Calculated properties

1. In3Al2Sb5 (Imm2), (100) surface, 9.0 Å film: HSEsol ionisation energy 5.11 eV
2. KAg₂PSe₄ (I4̄2m), (100) facet, d_slab = 3.4 Å: MS0 ionisation energy 5.44 eV
3. PdAgO₂ (C2/m), (100) facet, d_slab = 5.7 Å: HSE06 ionisation energy 4.76 eV
4. RbTiSe₂, (001) thin film, thickness: approx. 8 Å, indexing: ordered cell, substitution: S for outermost Se: SCAN+rVV10 ionisation energy 4.11 eV
5. ordered Cs₀.₄Li₀.₆At (C2/m), (010) facet, d_slab = 4.8 Å: HSE06 ionisation energy 6.46 eV
6. SrTaF₇ (P2₁/m), (010) facet, d_slab = 3.6 Å: HSE12s ionisation energy 10.90 eV
7. BeP2 (P21/c), (100) surface, 7.9 Å film: PBEsol ionisation energy 5.12 eV
8. ordered W₀.₆Mo₀.₄S₂, W_{Mo}⁰ defect (site 1 of 2) in a sheet, calculated in a cell of 30 atoms: r²SCAN ionisation energy 5.97 eV
9. Ba2AuCuAs2 (P-6m2), (11-20) surface, 8.8 Å film: r²SCAN ionisation energy 3.33 eV
10. roterbärite (CuPdBiSe₃), (001) facet, d_slab = 13.3 Å: r²SCAN ionisation energy 5.22 eV
11. Pt4S2Se3Te3 (Cm), sheet, 1 layer: r2SCAN+D3(BJ) (remark: doubtful) ionisation energy 4.41 eV
12. InGaB2As4 (P1), (010) surface, 5.5 Å film: HSE06 ionisation energy 5.47 eV
13. AgAt (F4̄3m), (110) facet, d_slab = 7.0 Å: HSE06 ionisation energy 5.91 eV
14. Ca3Sc2HfAs6 (C2/m), (010) surface, 11.8 Å film: optPBE-vdW ionisation energy 4.30 eV
15. ordered InP₀.₂₅Sb₀.₇₅ (R3m), (112̄0) facet, d_slab = 4.5 Å: r2SCAN+D3(BJ) ionisation energy 5.15 eV
16. NaP, (001) thin film, about 10 Å thick, with cesium in place of the outermost sodium: LDA ionisation energy 1.57 eV
17. IrF3 (R-3c), (11-20) surface, 7.4 Å film: PBEsol ionisation energy 6.77 eV
18. Pb4SSe2Te (R3m), (11-20) surface, 6.5 Å film: PBEsol ionisation energy 4.56 eV
19. TaIrO₄ (C2/m), (100) facet, d_slab = 11.9 Å: r2SCAN+D3(BJ)-ATM ionisation energy 6.56 eV
20. InCrO3 (R-3), (0001) surface, 9.4 Å film: r²SCAN ionisation energy 4.60 eV
21. CaP₄ (P2₁/c), (010) facet, d_slab = 12.9 Å: r²SCAN ionisation energy 4.53 eV
22. LiMgInO₃ (Imm2), (010) facet, d_slab = 6.4 Å: r²SCAN ionisation energy 5.55 eV
23. ordered MgPbSe₁.₅Te₀.₅ (P1), (010) facet, d_slab = 10.4 Å: HSE06 (remark: doubtful: the cell's symmetry or starting geometry may have kept it from a lower structure) ionisation energy 5.16 eV
24. HfZrS2Se2 (C2/m), sheet, 5 layers: HSE03 ionisation energy 6.35 eV